RPBE run on WN2 (P-6m2) finished: Hill-averaged shear modulus GH = 224.1 GPa, E_VRH = 553.4 GPa, second-order elastic constant C11 = 566.8 GPa, second-order elastic constant C12 = 181.3 GPa, second-order elastic constant C13 = 192.5 GPa, second-order elastic constant C33 = 945.9 GPa
r²SCAN run on BaMn2Sb2 (I4/mmm), neutral missing Sb atom, 25-atom cell finished: mean radial displacement of the defect's first coordination shell (positive outward) = -0.292 Å, maximum atomic displacement in the host lattice = 0.507 Å